First-principles data

[r2SCAN+rVV10] Ba2SrZn2Ga2 [R-3m, rhombohedral]: net magnetization = 0.04 μB/atom
[r2SCAN+U] tavorite lithium iron hydroxyphosphate: net magnetization = 0.00 μB/atom
[r2SCAN] Ti2MnRu [P4/mmm, tetragonal]: net magnetization = 0.17 μB/atom
[r2SCAN+U+rVV10] ZnCo2Cl6 [C2/c, monoclinic]: net magnetization = 0.00 μB/atom
[r2SCAN] CaCuAs2O7 [P2_1/c, monoclinic]: net magnetization = 0.00 μB/atom
[r2SCAN] Sc6TaO12 [R-3, rhombohedral]: net magnetization = 0.05 μB/atom
[r2SCAN+rVV10] C26H18Mn4N20O10 [P-1, triclinic]: net magnetization = 0.00 μB/atom
[r2SCAN] Ba5Sr2Ta3O15 [I4, tetragonal]: net magnetization = 0.04 μB/atom
[r2SCAN] HgPaF6 [Fm-3m, cubic]: net magnetization = 0.12 μB/atom
[r2SCAN] Ba2CaAlGe2 [Ibam]: net magnetization = 0.14 μB/atom
[r2SCAN] Ba2PtInO6 [Fm-3m, cubic]: net magnetization = 0.10 μB/atom
[r2SCAN+rVV10] PuSe2IBr [P-1]: net magnetization = 0.00 μB/atom
[r2SCAN] Fe8As [I4/mmm, tetragonal]: net magnetization = 2.39 μB/atom
[r2SCAN+rVV10] KTl2RuBr8 [P2/m, monoclinic]: net magnetization = 0.00 μB/atom
[r2SCAN+U] Na5Ni2(CO3)2(PO4)2 [Pm, monoclinic]: net magnetization = 0.00 μB/atom
[r2SCAN] Fe4RuAl5 [P4/mmm, tetragonal]: net magnetization = 0.00 μB/atom